[r²SCAN] YFe2GaC (#63): heat of formation = -0.30 eV per atom
[r²SCAN] Sr6PdAu5 (#65): atomic volume = 27.2 Å³/atom
[HSE] TlSO3Cl (R-3m): theoretical direct gap E_g^dir = 5.07 eV, theoretical energy gap including spin-orbit interaction = 4.87 eV, theoretical smallest direct gap including spin–orbit coupling (SOC) = 4.94 eV
[r²SCAN] Y2Ir5AlB2 (#127): electron occupation of the 2p subshell per boron atom = 2.5, boron 2p band centre (filled states only, Fermi level at zero) = -5.06 eV
[r²SCAN+rVV10] Tl2SrCuBr5 (#36): ΔE_hull = 29 meV per atom, E_coh = 3.31 eV per atom, crystallographic density D_x = 5.74 g/cm3, SOC-corrected formation energy = -1.253 eV per atom
[r²SCAN] Sr2RuIrIn4 (#38): DOS at E_F with SOC = 0.57 per eV per atom
[r²SCAN] Ba2Au4Ge3Sb (#115), 121Sb Mössbauer spectroscopy: Sb isomer shift relative to InSb = -1.14 mm/s, eQV_zz(Sb) = 5.94 mm/s, principal EFG component V_zz at the Sb site = -13.5 ×10²¹ V/m², Sb quadrupolar asymmetry parameter η_Q = 0.00
[r²SCAN+rVV10] C10H7Br2NO3S (#2): electron occupation of the 2p subshell per carbon atom = 2.5, DOS-weighted average of E − E_VBM over occupied C 2p states = -4.93 eV, electron occupation of the 1s subshell per hydrogen atom = 0.7, DOS-weighted average of E − E_VBM over occupied H 1s states = -4.34 eV, electron occupation of the 2p subshell per oxygen atom = 4.6, DOS-weighted average of E − E_VBM over occupied O 2p states = -3.52 eV
[r²SCAN] Pd8PtSb2 (#71): heat of formation = -0.31 eV per atom
[r²SCAN] HfTi6In5 (Immm): distance between the nearest hafnium and indium atoms = 2.98 angstrom, distance between the nearest titanium and indium atoms = 2.99 angstrom, shortest Ti–Ti distance = 3.00 angstrom, shortest In–In distance = 3.02 angstrom
[r²SCAN+rVV10] C10H5ClO3 (#2): effective mass of electrons = 4.00 m_e
[r²SCAN] Ba2IrAuZn6 (#225): Im ε_inter at ħω = 3 eV = 20, Im ε_inter at ħω = 5 eV = 5.5
[r²SCAN with spin–orbit coupling] C13H13NOSe (#2): magnitude of the valence-band spin splitting = 0.00 meV, linear spin-splitting coefficient for holes = 0.00 eV Å, conduction-band spin splitting Δ_c = 0.00 meV, spin-splitting coefficient α_CB = 0.00 eV Å
[r²SCAN] ScMgAg (#107): principal EFG component V_zz at the Sc site = -0.58 ×10²¹ V/m², Sc quadrupolar asymmetry parameter η_Q = 0.00, magnitude of the Sc quadrupole coupling constant = 3.08 MHz, highest zero-field quadrupole resonance frequency of the Sc nuclei = 0.660 MHz, principal EFG component V_zz at the Mg site = -0.29 ×10²¹ V/m², Mg quadrupolar asymmetry parameter η_Q = 0.00
[r²SCAN] HfTiRuIr (F-43m): DOS at E_F with SOC = 0.74 per eV per atom, SOC-corrected cohesive energy = 6.64 eV per atom
[r²SCAN+U] Ra2SrPuO6 (#14): theoretical direct gap E_g^dir = 1.41 eV, theoretical energy gap including spin-orbit interaction = 1.31 eV